Calculated properties

Formula	Space group	System	Method	Remark	Result
Y8GaSe4S3	R-3m	-	TM	doubtful: it includes the strain energy of another functional's geometry	formation energy -1.86 eV/atom
SnPdY	#189	Zr-for-Y substitution (Zr$_\text{Y}$), 16.7% Zr doping	r²SCAN	-	N(E) within ~0.4 eV of E$_{F}$ 0.347 states/eV per atom
(10-10)-oriented CuRbCs$_{4}$Sb$_{2}$ surface	#166	9.1 Å thick film	HSE06	doubtful: the gap is so narrow that the bands may be crossed or inverted	calculated E$_{gap}$ 0.13 eV
(001)-oriented ordered SrSe$_{0.8}$Te$_{0.2}$ surface	#87	9.4 Å thick film	r2SCAN+D3(BJ)	-	calculated E$_{gap}$ 2.63 eV